Relaxed structures from a DFT study of these cases:
- bulk wurtzite Al0.67Sc0.33N; ordered alloy with zigzag chains of the rarer cation, stress-free
- bulk CsCl-type IrAl; stress-free
- a shorted capacitor of wurtzite Al0.67Sc0.33N (0001) between Ir-ended IrAl(001) electrodes; 8 cation planes thick, ordered alloy with zigzag chains of the rarer cation, CsCl-type IrAl strained to fit the film, abrupt single-domain model

They can include metastable forms, forms that only their symmetry keeps from distorting, and reference structures, such as a clean host or a free molecule. Many lattices were held, and may come from another functional. Learned potentials proposed many of the starting structures, and made any amorphous part.

A periodic stack of film and electrode (78 Al, 40 Ir, 72 N and 24 Sc atoms), relaxed in r2SCAN+rVV10 with its third lattice vector free:
214
Lattice="5.6364 0 0 -2.8182 14.7152 0 -1.4394 -3.497 30.992" pbc="T T T"
Al 2.819 1.491 -0.001
Al 0.061 6.486 0.033
Al 2.869 7.912 0.014
Al -0.04 3.183 0.064
N 2.872 11.455 1.809
N 0.087 12.777 1.835
N 2.898 1.598 1.89
N 0.028 2.988 1.929
N 0.117 6.577 1.914
N 2.929 7.837 1.897
N 5.458 -0.135 2.044
N 2.668 4.726 2.137
N -0.149 9.679 2.075
Sc 1.917 -0.177 2.348
Sc 1.941 9.642 2.317
Sc -0.885 4.806 2.401
Al -0.975 11.347 2.421
Al 1.847 12.886 2.444
Al 4.654 1.526 2.505
Al 1.843 3.05 2.471
Al 1.88 6.419 2.495
Al -0.938 8.004 2.474
N -1.059 11.463 4.311
N 1.768 12.78 4.328
N 4.587 1.62 4.377
N 1.765 2.944 4.357
N 1.794 6.529 4.379
N -1.025 7.892 4.359
N 2.001 -0.158 4.536
N 2.02 9.66 4.522
N -0.801 4.759 4.581
Sc -0.083 -0.163 4.847
Sc 2.735 4.732 4.831
Sc -0.073 9.686 4.799
Al 0.01 6.449 4.95
Al 2.83 7.986 4.935
Al 2.813 11.344 4.922
Al -0.008 12.883 4.926
Al 2.807 1.512 4.951
Al -0.004 3.062 4.952
N 2.893 1.618 6.835
N 0.076 2.959 6.836
N 0.078 6.546 6.827
N 2.898 7.888 6.82
N 2.892 11.451 6.812
N 0.075 12.782 6.811
N -0.16 -0.157 7.018
N 2.661 4.744 7.03
N -0.16 9.676 7
Sc 1.925 -0.158 7.32
Sc -0.877 4.753 7.29
Sc 1.926 9.668 7.292
Al 4.671 1.518 7.425
Al 1.853 3.059 7.42
Al 1.858 6.438 7.391
Al -0.958 7.995 7.396
Al -0.968 11.347 7.407
Al 1.847 12.887 7.413
N 4.605 1.611 9.313
N 1.786 2.957 9.305
N 1.78 6.543 9.269
N -1.031 7.891 9.281
N -1.046 11.46 9.297
N 1.767 12.794 9.298
N 2.003 -0.147 9.497
N -0.791 4.744 9.488
N 2.002 9.673 9.481
Sc 2.744 4.757 9.737
Sc -0.07 -0.162 9.824
Al 2.818 7.984 9.84
Sc -0.086 9.675 9.784
Al 2.825 1.52 9.897
Al 0.01 3.06 9.89
Al 0.007 6.438 9.859
Al -2.828 11.353 9.875
Al -0.005 12.901 9.9
N 0.081 6.539 11.744
N 2.891 7.876 11.706
N 2.914 1.621 11.783
N 0.093 2.947 11.784
N -2.759 11.455 11.757
N 0.07 12.822 11.788
N 2.666 4.76 11.901
N -0.137 -0.176 12.046
N -0.175 9.69 11.995
Sc -0.89 4.746 12.211
Sc 1.955 9.648 12.221
Sc 1.947 -0.123 12.343
Al 1.886 3.091 12.34
Al 1.869 6.436 12.314
Al -0.989 7.966 12.313
Al -0.952 1.513 12.387
Al -0.995 11.395 12.364
Al 1.839 12.862 12.406
N 1.839 3.016 14.221
N 1.798 6.544 14.188
N -1.083 7.84 14.178
N -1.022 1.595 14.275
N -1.098 11.543 14.252
N 1.731 12.732 14.303
N -0.8 4.713 14.388
N 2.041 9.631 14.387
Sc -0.096 9.67 14.52
N 2.023 -0.068 14.604
Al 0.006 6.428 14.715
Sc -0.099 -0.21 14.766
Al 0.051 3.05 14.763
Sc 2.756 4.807 14.775
Al 2.858 1.623 14.901
Al 2.812 7.974 14.857
Al -2.843 11.281 14.89
Al -0.027 12.918 14.916
N 0.063 6.534 16.543
N -0.271 9.653 16.516
N 0.183 2.878 16.618
N 2.827 -1.871 16.833
N 2.988 1.807 16.846
N 2.863 7.85 16.82
N -2.794 11.32 16.822
N -0.193 -0.287 16.94
N 2.685 4.851 16.957
Sc -0.804 4.717 17.095
Al -0.912 8.01 17.15
Sc 1.891 0.026 17.165
Al -0.94 11.236 17.249
Al -0.864 1.467 17.292
Sc 1.665 9.554 17.276
Al 1.699 6.442 17.449
Al 1.796 12.743 17.407
Al 1.815 3.247 17.45
Ir 3.06 -0.995 19.321
Ir 0.221 -0.809 19.269
Ir 3.104 2.013 19.267
Ir 3.086 4.971 19.269
Ir -2.528 7.911 19.266
Ir -2.553 10.921 19.294
Ir 0.307 2.095 19.373
Ir 0.325 4.992 19.398
Ir 0.315 7.888 19.356
Ir 0.292 10.88 19.397
Al -1.144 0.581 20.735
Al 1.695 0.59 20.727
Al -1.117 9.384 20.719
Al 1.699 9.372 20.736
Al -1.127 3.539 20.751
Al 1.72 3.545 20.799
Al -1.12 6.445 20.762
Al 1.717 6.459 20.807
Al -1.163 12.339 20.753
Al 1.697 12.327 20.779
Ir 0.278 -0.886 22.313
Ir 3.095 -0.882 22.282
Ir 3.108 2.059 22.342
Ir -2.532 10.849 22.336
Ir 0.285 2.058 22.386
Ir 0.29 4.974 22.446
Ir 3.117 4.98 22.372
Ir -2.52 7.931 22.352
Ir 0.29 7.924 22.418
Ir 0.282 10.849 22.396
Al -1.113 -2.384 23.825
Al 1.676 -2.383 23.826
Al -1.108 0.598 23.865
Al 1.677 0.597 23.865
Al -1.112 3.496 23.949
Al 1.694 3.497 23.943
Al -1.114 6.45 23.911
Al 1.699 6.448 23.901
Al -1.116 9.412 23.917
Al 1.691 9.41 23.91
Ir 3.101 -0.912 25.163
Ir 0.278 -0.909 25.421
Ir -2.526 4.994 25.448
Ir -2.532 7.928 25.399
Ir 0.293 7.908 25.443
Ir -2.54 10.916 25.431
Ir 0.284 10.927 25.439
Ir 0.29 1.995 25.501
Ir 3.105 2.022 25.469
Ir 0.297 4.973 25.496
Al -1.169 9.414 26.932
Al -1.104 3.528 27.048
Al 1.722 6.466 27.049
Al 1.738 9.435 26.968
Al -1.163 -2.322 27.129
Al 1.707 -2.317 27.071
Al 1.708 3.513 27.062
Al -1.117 6.461 27.05
N 3.094 -0.859 27.217
Al -1.143 0.527 27.154
Al 1.717 0.532 27.182
Ir -2.515 7.952 28.408
Ir 0.289 8.05 28.393
Ir 0.307 2.189 28.504
Ir -2.491 4.916 28.47
Ir 0.266 10.692 28.454
Ir -2.503 10.916 28.493
Ir 0.281 -0.887 28.633
Ir 3.149 1.993 28.594
Ir 0.341 5.224 28.627
Ir 3.032 -1.417 29.239
N 0.301 9.323 30.237
N -2.494 7.972 30.448
N 0.384 2.944 30.462
N -2.434 4.424 30.468
N 0.275 -0.572 30.637
N -2.227 1.371 30.727
N 0.609 6.076 30.681
N -2.275 11.05 30.688
Sc -1.475 6.209 30.824
Sc 1.322 11.161 30.848
Sc 1.356 1.177 30.906
Al 1.365 7.825 30.903
Al -1.456 9.409 30.943
